Computed values

## Pca2₁ ZrO2 with 6.25% Ge on the cation sites, (001) film with εxx = εyy = -1% in the film plane, one Zr30Ge2O64 SQS supercell, homogeneous reversal, former spacer layers carrying the polarization afterwards and former polar layers acting as spacers
r²SCAN+rVV10 results
mean travel of the anions relative to the cations: 0.495 Å
effective charge of an anion over its travel: -1.98 e

## polar orthorhombic (Pca21) ZrO2 with Yb on 12.5% of the cation sites and compensating vacancies on 3.12% of the O sites, stress-free, one quasi-random Zr28Yb4O62 cell, uniform polarization reversal through the tetragonal structure
r²SCAN+rVV10 results
mean travel of the anions relative to the cations: 0.399 Å
effective charge of an anion over its travel: -2.00 e

## polar orthorhombic ZrO2 (space group 29) with cation-site Sc at 6.25% and compensating O vacancies on 1.56% of the O sublattice, (001) film with εxx = εyy = -3% in the film plane, one Zr30Sc2O63 SQS supercell, homogeneous reversal, former spacer layers carrying the polarization afterwards and former polar layers acting as spacers
r²SCAN+rVV10 results
mean travel of the anions relative to the cations: 0.577 Å
effective charge of an anion over its travel: -2.08 e

## Pca2₁ Hf0.5Zr0.5O2 with 18.8% Sn on the cation sites, cell relaxed to zero stress, single Hf13Zr13Sn6O64 SQS, all units switched together through Pbcm, oxygen penetrating the cation planes
r²SCAN+rVV10 results
mean travel of the anions relative to the cations: 0.756 Å
effective charge of an anion over its travel: -2.06 e

## wurtzite Al0.75Sc0.25N with 6.25% Ca on the cation sublattice compensated by V_N on 2.08% of N sites, no applied stress, one quasirandom Al33Sc12Ca3N47 supercell, single-domain homogeneous reversal by way of the h-BN-type structure
r²SCAN+rVV10 results
mean travel of the anions relative to the cations: 0.979 Å
effective charge of an anion over its travel: -3.05 e

## Pca2₁ HfO2 with 6.25% Si on the cation sites, film orientation (111), biaxial strain 0%, one Hf30Si2O64 SQS, switching path: uniform, via Pbcm, oxygen through the cation planes
r²SCAN+rVV10 results
mean travel of the anions relative to the cations: 0.813 Å
effective charge of an anion over its travel: -2.05 e

## wz-AlN:Ca,Si with 8.33% Ca and 8.33% Si as percentages of all cation sites, ε = +2% (biaxial), (0001) film, Al40Ca4Si4N48 SQS supercell, collective wurtzite-to-wurtzite inversion via the layered-hexagonal geometry
r²SCAN+rVV10 results
mean travel of the anions relative to the cations: 1.118 Å
effective charge of an anion over its travel: -3.04 e

## polar orthorhombic (Pca21) ZrO2 with Te on 3.12% of the cation sites, stress-free, one quasi-random Zr31TeO64 cell, uniform polarization reversal through the tetragonal structure
r²SCAN+rVV10 results
mean travel of the anions relative to the cations: 0.569 Å
effective charge of an anion over its travel: -1.93 e

## orthorhombic Pca2₁ Hf0.5Zr0.5O2, (111)-oriented film at -3% epitaxial strain, biaxial, one Hf16Zr16O64 special quasirandom structure, uniform switching through the t-phase
r²SCAN+rVV10 results
remark: the tetragonal structure is distorted
mean travel of the anions relative to the cations: 0.614 Å
effective charge of an anion over its travel: -1.97 e

## polar orthorhombic (Pca21) HfO2 with Zr on 75% of the cation sites, with the dopants filling adjacent cation planes in turn, normal to the polar phase's b axis, stress-free, Zr24Hf8O64 cell, uniform polarization reversal with oxygen crossing the cation planes, through Pbcm
r²SCAN+rVV10 results
mean travel of the anions relative to the cations: 0.693 Å
effective charge of an anion over its travel: -2.03 e

## polar orthorhombic ZrO2 (space group 29) with cation-site La at 6.25% and compensating O vacancies on 1.56% of the O sublattice, zero pressure, single Zr30La2O63 SQS realization, uniform (no nucleation or domain walls) switching through the tetragonal phase
r²SCAN+rVV10 results
mean travel of the anions relative to the cations: 0.505 Å
effective charge of an anion over its travel: -1.97 e

## polar Pca2₁ phase of ZrO2 with 6.25 cat.% Gd and 6.25 cat.% Ta, zero stress, single Zr28Gd2Ta2O64 SQS cell, homogeneous polarization switching with polar and spacer layers interchanged
r²SCAN+rVV10 results
mean travel of the anions relative to the cations: 0.575 Å
effective charge of an anion over its travel: -1.97 e

## polar orthorhombic (Pca21) Hf0.5Zr0.5O2 with Ca on 3.12% of the cation sites and compensating vacancies on 1.56% of the O sites, (111) film at 0% biaxial strain, one quasi-random Zr16Hf15CaO63 cell, uniform polarization reversal with the polar and spacer layers swapping roles
r²SCAN+rVV10 results
mean travel of the anions relative to the cations: 0.539 Å
effective charge of an anion over its travel: -1.96 e

## orthorhombic Pca2₁ HfO2, (001) film at +1% in-plane biaxial strain, single-domain switching, cross-plane oxygen motion through Pbcm
r²SCAN+rVV10 results
mean travel of the anions relative to the cations: 0.699 Å
effective charge of an anion over its travel: -2.07 e

## polar orthorhombic (Pca21) HfO2 with Nb on 12.5% of the cation sites and N on 6.25% of the anion sites, stress-free, one quasi-random Hf28Nb4O60N4 cell, uniform polarization reversal through the tetragonal structure
r²SCAN+rVV10 results
remark: the tetragonal structure is distorted
mean travel of the anions relative to the cations: 0.573 Å
effective charge of an anion over its travel: -1.96 e

## polar orthorhombic HfO2 (space group 29) with cation-site Ca at 3.12% and compensating O vacancies on 1.56% of the O sublattice, (111) film with εxx = εyy = -1% in the film plane, one Hf31CaO63 SQS supercell, homogeneous reversal, former spacer layers carrying the polarization afterwards and former polar layers acting as spacers
r²SCAN+rVV10 results
mean travel of the anions relative to the cations: 0.559 Å
effective charge of an anion over its travel: -1.95 e

## polar o-phase HfO2 with Zr replacing 25% of the cations plane by plane, in adjacent cation planes normal to its b axis, free of stress, Hf24Zr8O64 per cell, coherent 180° polarization switching through the tetragonal (t) phase
r²SCAN+rVV10 results
mean travel of the anions relative to the cations: 0.573 Å
effective charge of an anion over its travel: -1.95 e

## Ca-doped polar orthorhombic (Pca2_1) ZrO2 with Ca on 3.12% of cation sites, compensating vacancies on 1.56% and uncompensated vacancies on 1.56% of the O sites, zero stress, single Zr31CaO62 SQS cell, homogeneous polarization switching with polar and spacer layers interchanged
r²SCAN+rVV10 results
mean travel of the anions relative to the cations: 0.553 Å
effective charge of an anion over its travel: -2.09 e

## polar orthorhombic Hf0.5Zr0.5O2 (space group 29) with cation-site Sc at 6.25% and compensating O vacancies on 1.56% of the O sublattice, film orientation (111), biaxial strain +2%, one Hf15Zr15Sc2O63 SQS, switching path: uniform, via Pbcm, oxygen through the cation planes
r²SCAN+rVV10 results
mean travel of the anions relative to the cations: 0.753 Å
effective charge of an anion over its travel: -2.02 e

## Pca2₁ ZrO2 with 6.25% Si on the cation sites, (111) film with εxx = εyy = +1% in the film plane, one Zr30Si2O64 SQS supercell, homogeneous reversal, former spacer layers carrying the polarization afterwards and former polar layers acting as spacers
r²SCAN+rVV10 results
remark: the polar phase is strongly distorted
mean travel of the anions relative to the cations: 0.415 Å
effective charge of an anion over its travel: -1.96 e

## polar orthorhombic ZrO2 (space group 29) with cation-site Al at 6.25% and compensating O vacancies on 1.56% of the O sublattice, (001)-oriented film at -3% epitaxial strain, biaxial, one Zr30Al2O63 special quasirandom structure, uniform switching through the t-phase
r²SCAN+rVV10 results
mean travel of the anions relative to the cations: 0.518 Å
effective charge of an anion over its travel: -2.09 e

## polar orthorhombic ZrO2 (space group 29) with cation-site Y at 6.25% and compensating O vacancies on 1.56% of the O sublattice, (111)-oriented film at -2% epitaxial strain, biaxial, one Zr30Y2O63 special quasirandom structure, uniform switching through the t-phase
r²SCAN+rVV10 results
mean travel of the anions relative to the cations: 0.541 Å
effective charge of an anion over its travel: -1.98 e

## polar Pca2₁ phase of Hf0.5Zr0.5O2 with 12.5 cat.% La and 12.5 cat.% Ta, zero pressure, single Hf12Zr12La4Ta4O64 SQS realization, uniform (no nucleation or domain walls) switching through the tetragonal phase
r²SCAN+rVV10 results
remark: the polar phase is strongly distorted
mean travel of the anions relative to the cations: 0.438 Å
effective charge of an anion over its travel: -1.97 e

## Pca2₁ ZrO2 with 3.12% Y on cation sites and 1.56% F on anion sites, zero stress, single Zr31YO63F SQS cell, homogeneous polarization switching with polar and spacer layers interchanged
r²SCAN+rVV10 results
mean travel of the anions relative to the cations: 0.569 Å
effective charge of an anion over its travel: -1.95 e

## La-doped polar orthorhombic (Pca2_1) ZrO2 with La on 6.25% of cation sites, compensating vacancies on 1.56% and uncompensated vacancies on 1.56% of the O sites, cell relaxed to zero stress, single Zr30La2O62 SQS, all units switched together through Pbcm, oxygen penetrating the cation planes
r²SCAN+rVV10 results
remark: an electronic state is unsure
mean travel of the anions relative to the cations: 0.689 Å
effective charge of an anion over its travel: -2.23 e

## Pca2₁ HfO2 with 50% Zr on the cation sites, cell relaxed to zero stress, single Hf16Zr16O64 SQS, all units switched together through Pbcm, oxygen penetrating the cation planes
r²SCAN+rVV10 results
mean travel of the anions relative to the cations: 0.692 Å
effective charge of an anion over its travel: -2.03 e

## HfO2 (polar orthorhombic, Pca2_1) co-doped with La on 6.25% and Sc on 6.25% of cation sites, with charge-compensating vacancies on 3.12% of the O sublattice, zero stress, single Hf28La2Sc2O62 SQS cell, homogeneous polarization switching with polar and spacer layers interchanged
r²SCAN+rVV10 results
mean travel of the anions relative to the cations: 0.491 Å
effective charge of an anion over its travel: -1.95 e

## polar Pca2₁ phase of Hf0.5Zr0.5O2 with 6.25 cat.% Y and 6.25 cat.% Ta, zero pressure, single Hf14Zr14Y2Ta2O64 SQS realization, uniform (no nucleation or domain walls) switching through the tetragonal phase
r²SCAN+rVV10 results
mean travel of the anions relative to the cations: 0.568 Å
effective charge of an anion over its travel: -1.96 e

## orthorhombic Pca2₁ ZrO2, +3% biaxially strained (001) film, homogeneous polarization reversal by polar/spacer layer interchange
r²SCAN+rVV10 results
mean travel of the anions relative to the cations: 0.486 Å
effective charge of an anion over its travel: -1.83 e

## polar orthorhombic (Pca21) Hf0.5Zr0.5O2 with In on 12.5% of the cation sites and Nb on 12.5% of the cation sites, stress-free, one quasi-random Hf12Zr12In4Nb4O64 cell, uniform polarization reversal through the tetragonal structure
r²SCAN+rVV10 results
mean travel of the anions relative to the cations: 0.566 Å
effective charge of an anion over its travel: -1.97 e

## polar orthorhombic (Pca21) HfO2 with Sr on 3.12% of the cation sites and compensating vacancies on 1.56% of the O sites, (001) film at -2% biaxial strain, one quasi-random Hf31SrO63 cell, uniform polarization reversal with oxygen crossing the cation planes, through Pbcm
r²SCAN+rVV10 results
mean travel of the anions relative to the cations: 0.670 Å
effective charge of an anion over its travel: -1.98 e

## polar orthorhombic ZrO2 (space group 29) with cation-site Mn at 9.38% and compensating O vacancies on 4.69% of the O sublattice, zero pressure, single Zr29Mn3O61 SQS realization, uniform (no nucleation or domain walls) switching through the tetragonal phase
r²SCAN+rVV10 results
remark: a more distorted form of the stress-free polar phase is lower; an electronic state is unsure; the tetragonal structure is no minimum here, so the path may pass by others
mean travel of the anions relative to the cations: 0.445 Å
effective charge of an anion over its travel: -2.01 e